Calculated properties

- As(C3H2O4)(OH)2⁻ (aq), seesaw, singlet, ligand bound by 2 carboxyl O; ligand, in any protonation state: malonate: ωB97M-V/SMD//B3LYP-D4 with no outer waters HOMO energy -9.569 eV, E(LUMO) (may correspond to a diffuse state) 1.051 eV, implicit-solvent free energy of solvation -266.3 kJ/mol, dipole moment μ about the centre of mass 9.12 D
- amorphous Ga2O3, Ga atom (neighbours O at 1.85, 1.89 and 1.95 Å; H at 1.67 Å; nearest metal Ga at 2.95 Å; 1.52 Å from the defect) at an O vacancy holding one H (charge 0; as H on metal; the missing O was bonded to 3 Ga; nearest metals Ga at 1.5 Å, Ga at 1.7 Å, Ga at 2.7 Å, Ga at 2.8 Å and Ga at 3.4 Å): LAK on r2SCAN geometries (remark: a learned potential made the glass; this form is never the stable one in HSE06) spin-up minus spin-down s-electron count in the atomic PAW sphere 0.000 electrons, on-site p spin magnetisation within the PAW radius 0.019 electrons, d-orbital spin population in the atom's PAW sphere 0.018 electrons
- clean C54-TiSi2(001), C atom (in C6H18N3Ti; bonded to 3 H and N; 5.1 Å above the adsorbate-free surface's top heavy atom; one of 5 alike) of reacted TiCp(NMe2)3 (split into C6H18N3Ti (on Si and Ti) and C5H5 (on Ti)), adsorbed at an areal density of 0.64/nm²: RPBE ΔSCF on r2SCAN+rVV10 geometries (remark: its lab check passed, but had no case like this; the thin slab distorts; the surface is metastable, as it has a lower form; other products may be lower; the hole is probably overscreened in this small cell; a charge-transfer final state, so the main line may lie higher) C 1s core-level binding energy (CLBE, Fermi-level reference, aligned to one measured peak) 285.97 eV
- Si dangling bond (backed by two O and one Si) with added S near the interface of SiO2 on Si0.75Ge0.25(110) strained to Si, distance from interface 1 into the amorphous SiO2: 1.4 Å: r²SCAN (remark: one site in one model; the site was built around H, so may be tight; a lower structure may be missing; the passivant also bonds to other atoms; not checked against measurements) dissociation energy for release of a free S atom, defect charge q = +1 in both initial and final states 3.19 eV, dissociation energy for release of a free S atom, defect charge q = 0 in both initial and final states 3.43 eV, dissociation energy for release of a free S atom, defect charge q = -1 in both initial and final states 4.96 eV, binding energy relative to an isolated S atom (positive if bound) with the Fermi level at the valence band maximum of Si0.75Ge0.25 3.95 eV, S removal energy referenced to the free atom at EF = (Ec + Ev)/2 of Si0.75Ge0.25 (positive if bound) 4.27 eV, S binding energy Eb (free-atom reference, positive if bound, EF at the Si0.75Ge0.25 CBM) 4.54 eV
- α-cristobalite SiO2(101) with 4.9 single silanols per nm², band of the O-H stretch of weakly hydrogen-bonded OH bonded to Si (one mode per cell) at the reacting site after the step O-HfCl3* + MeNH2 → O-HfCl2(NHMe)* + HCl (earlier: HfCl4 binds at O-H and loses Cl as HCl), 1.6 nm² cell: GGA-PBEsol (remark: another conformer than in r2SCAN+rVV10; the product may have lower forms) average interatomic distance in the bonds that stretch 0.972 angstrom
- zinc blende AlN co-doped with 4.17% Be and 4.17% Zr on the cation sites, no applied stress, one SQS realization with cell contents Al44Be2Zr2N48: GGA-PBEsol (remark: the same calculation in HSE06 missed its lab check) calculated band gap (counting any defect levels) 2.60 eV
- iPrOH adsorbed on aminated monoclinic HfO2(001), with 3.8 bridging NH2 and 3.8 bridging OH per nm², non-dissociative adsorption, θ = 0.95 nm⁻²: r2SCAN+rVV10 (remark: not checked against measurements; the surface is metastable, as it has a lower form) E_slab+ads − E_slab − E_ads,free -1.15 eV
- zinc-blende SiGe [F-43m], P on Ge's site next to a vacancy of Ge, an ordered alloy, net spin 0 μB at charge +1 and 1 μB at charge 0, in a metastable form at charge 0: DD-r2SCAN (remark: the same atoms are lower as another defect) transition level ε(+1/0) measured from the VBM 0.12 eV, donor ionization energy (+1/0) 0.98 eV
- reaction Ir(EtCp)(cod)* → Ir(cyclo[C(CHCH3)CHCHCHCH])(cod)* + H* on Ir(211) precovered with 7.7 NH per nm², 1.82 nm² cell, cod: 1,5-cyclooctadiene: rev-vdW-DF2 (remark: this method missed its lab check on clean surfaces' barriers; an adsorbed state may be short-lived) ETS − EIS, with the adsorbed reactant as initial state 1.49 eV
- diffusion of the interstitial F in bulk CsCl-type RuAl: RPBE (remark: not checked against measurements) migration activation energy 0.10 eV
- γ-InSe in space group R3m with P on 6.25% of its Se sites, N(P) = 1.1×10²¹ cm⁻³, bulk layered host, neutral dopants in periodic supercell geometry at the site neighboring 3 In (bottom half of the layer in z), lattice held at undoped r2SCAN+rVV10 values, site sym. 3m, w/o SOC: HSE06 on r2SCAN+rVV10 geometries (remark: not checked against measurements; another form is close in energy, and other methods may prefer it) impurity potential seen by holes 0.61 eV from EV at a crystal momentum transfer of 0.37 Å⁻¹ (rms matrix element × V_cell) 250 eV Å³
- reaction SiH3N(CH3)2* → SiH2N(CH3)2* + H* on Si-terminated CoSi2(111) precovered with 3.4 acac per nm², 1.49 nm² cell, acac: acetylacetonate: r2SCAN+rVV10//rev-vdW-DF2 (remark: the same calculation in rev-vdW-DF2 missed its lab check on clean surfaces' barriers; the layer has a lower arrangement that the search missed; the surface itself rearranges; counts from the reactant's rearranged layer; the top may be too high, as its layer is in a higher form than the reactant's; the clean surface was searched harder than the layer; it binds differently on the clean surface; the clean surface's cell may differ in width; the clean surface's value is doubtful) ETS(covered) − ETS(clean), both relative to the gas phase 1.99 eV
- one excess Mo atom in hydrogenated a-SiN at 20 at.% H, q = 0, mean over supercells: DD-PBE0 on r2SCAN geometries (remark: not checked against measurements; the glass is a bond-switching model; a lower path may be missing; the glass settles at the lowest site, which raises the barrier; may be too low, as a lower state was found) Em for migration 10 Å away from the lowest-energy site 3.29 eV
- 3C-gallium(III) phosphide, Pt on the Ga site (PtGa), charge +1, spin 1, about Cs symmetry, nucleus: Ga with 4 P at 2.35 to 2.38 Å, 3.86 Å from the atom with the most spin, mean of 2 alike: PBEsol on HSE06 geometries (remark: the ground state is unsure) ∫(ρ↑ − ρ↓) dV over the atom's Voronoi cell 0.028 electrons
- monoclinic ZrO2 [P21/c], F on O's site next to N on O's site, charge -1, spin 1/2, on the O site with 4 Zr at a mean 2.21 Å and the O site with 3 Zr at a mean 2.09 Å, about C1 symmetry: r2SCAN on HSE06 geometries total spin population on the F atoms 0.01 electrons, total spin population on the N atoms 0.00 electrons, total spin population on the O atoms 0.29 electrons, total spin population on the Zr atoms 0.69 electrons
- bare GaAs(110), etch step *GaF + F2(g) → *GaF-F + F (on 1 As), where F is shared with Ga (F2 splitting its F-F bond; once the site has reacted with 1 F2), 1.35 nm² cell: RPBE//r2SCAN+rVV10 (remark: not checked against measurements; a barrierless path may exist; a higher saddle may lie on the way; a lower path may exist; the molecule first splits at other atoms; the saddle covers only a later part of the step) activation energy barrier with the start of the path taken as zero 0.42 eV, ΔETS vs. isolated reactants -4.71 eV
- amorphous phase of In-Ga-Zn-O with 2:3:1 cation stoichiometry, Ga atom (bonded to 4 O; 3.69 Å from the defect) at interstitial H (charge -1; as a hydroxyl; nearest metals Ga at 2.3 Å, In at 2.7 Å, In at 2.8 Å, In at 3.1 Å and Ga at 3.2 Å): LAK on r2SCAN geometries (remark: such values missed their lab check; a learned potential made the glass; it may ionize in a larger cell; metals trap two of the electrons, and in HSE06 such forms are almost never as stable as charge +1) ⁷¹Ga quadrupole coupling constant (C_Q) 15.7 MHz
- Ge(100)-p(2×2) with tilted dimers and no adsorbates, reaction Si2Cl6 → SiCl3* + SiCl3* (dissociative adsorption; SiCl3 = trichlorosilyl), cell cross-section 1.28 nm² parallel to the surface: HSE06-D3(BJ)//r2SCAN+rVV10 (remark: not checked against measurements) energy change on going from the separated reactants to the product -2.79 eV
- cleavage of fluorine from surface-bound SiFI3, with SiI3 and F both staying adsorbed, on Mo5Si3(110) terminated by silicon: harmonic transition-state theory on RPBE//rev-vdW-DF2 (remark: the path may rise further; only an estimate, as no saddle converged; further bonds break past the saddle; the reactant is unbound in this method, so this means little) base-10 logarithm of the forward reaction rate constant in s⁻¹ at 200 °C 11.7, base-10 logarithm of the forward reaction rate constant in s⁻¹ at 300 °C 11.8, base-10 logarithm of the forward reaction rate constant in s⁻¹ at 400 °C 11.9
- the reaction Ru(acac)2(CO)2* → Ru(acac)2(CO)* + CO* on Ru(10-15) precovered with 5.9 Al per nm², 1.69 nm² cell, acac: acetylacetonate: rev-vdW-DF2 breaking Ru-C bond distance at the TS 2.96 angstrom, magnitude of the TS imaginary frequency with the slab atoms held fixed 171 cm⁻¹, net atomic Bader charges summed over the adsorbate in the transition state -3.20 e, ΔZPE‡ (forward) 0.00 eV
- gas-phase dissociation BMe2(OtBu) → BMe2 + OtBu: CCSD(T)//ωB97X-D3(BJ) (remark: not checked against measurements) bond strength (BDE, 0 K) 5.86 eV
- AuAl2 [Fm-3m], Ar trapped at a vacancy of Al, Ar next to 4 Au and 6 Al: r2SCAN+rVV10 on rescaled r2SCAN geometries (remark: not checked against measurements) binding energy of interstitial argon to the vacancy excluding ZPE (positive for attraction) 2.88 eV, energy released when the vacancy captures an interstitial Ar atom (positive if exothermic, with r²SCAN zero-point correction) 2.89 eV
- Si0.75Ge0.25(001) channel strained to Si with HfO2/SiO2 as gate dielectric, O atom (bonded to 2 Si at 1.61 to 1.64 Å with an angle of 158°; 2.2 Å from the defect's centre; at the Si0.75Ge0.25/SiO2 interface at the channel's lower face) at a Si dangling bond (backed by two Ge and one O) with added S (charge -1; 0.9 Å into the amorphous SiO2 from the Si0.75Ge0.25/SiO2 interface at the channel's lower face) in a stack: PBEsol ΔSCF on HSE06 geometries (remark: atoms' shifts narrowly missed their lab check; one small model of the interface; the alloy is an ordered stand-in) O 1s CLS vs. the same atom with the defect absent -0.49 eV, ΔEB^initial(O 1s) vs. the same atom without the defect -0.44 eV, final-state (screening) contribution to the O 1s binding energy shift relative to the same atom in the defect-free structure -0.05 eV
- α-aluminum oxide, Te on the O site (TeO), net magnetization 0 μB (q = +2), 1 μB (q = +1): r²SCAN (remark: such energies were too low in their lab check) photon energy of vertical emission on electron capture at charge +2, if radiative 2.72 eV, optical ionization energy (vertical) for electron detrapping from charge +1 6.01 eV, vertical transition energy for radiative hole capture, initial charge state +1 1.14 eV, vertical photoionization energy for hole emission from charge state +2 4.43 eV